Be-Sn co-doped wurtzite AlN with 12.5% Be and 12.5% Sn on the cation sites, 0 GPa, Al36Be6Sn6N48 quasirandom supercell, single configuration, one polar domain / r2SCAN meta-GGA (remark: the same calculation in r2SCAN+rVV10 missed its lab check) / d33: 5.8 pm/V / d31: -2.4 pm/V / d15: -2.5 pm/V / substrate-clamped piezoelectric response d33,f along c: 4.34 pm/V
w-Al0.67Sc0.33N with 6.25% Si and 2.08% compensating vacancies on the cation sublattice, 0 GPa, Al28Sc16Si3N48 quasirandom supercell, single configuration, one polar domain / r2SCAN+rVV10 (remark: this method missed its lab check) / d33: 20.6 pm/V / d31: -7.2 pm/V / d15: -3.4 pm/V / substrate-clamped piezoelectric response d33,f along c: 11.78 pm/V
Mg-Ge co-doped wurtzite GaN with 25% Mg and 25% Ge on the cation sites, 0 GPa, Ga24Mg12Ge12N48 quasirandom supercell, single configuration, one polar domain / r2SCAN meta-GGA (remark: the same calculation in r2SCAN+rVV10 missed its lab check) / d33: 3.7 pm/V / d31: -1.7 pm/V / d15: -3.0 pm/V / substrate-clamped piezoelectric response d33,f along c: 2.71 pm/V
wurtzite GaN with Hf on 12.5% of the cation sites and compensating vacancies on 4.17% of the cation sites, stress-free, one quasi-random Ga40Hf6N48 cell, single domain / r2SCAN+rVV10 (remark: this method missed its lab check) / d33: 6.7 pm/V / d31: -2.4 pm/V / d15: -3.1 pm/V / substrate-clamped piezoelectric response d33,f along c: 4.93 pm/V